hybrid DFT (HSE06) run on a Ga dangling bond (backed by three As) near the interface of Al2O3 on In0.5Ga0.5As(110), 1.2 Å into the In0.5Ga0.5As from interface 1, the upper (110) face of In0.5Ga0.5As against Al2O3, total charge +1, reaction: Ga-H + H on an anion → bare Ga + H2 (remark: one path at one site in one model; an end point may not be fully relaxed; the products have a lower arrangement; not checked against measurements) finished: final-state energy relative to the isolated neutral dangling bond, gas-phase H₂ and a hole at the In₀.₅Ga₀.₅As VBM = -0.60 eV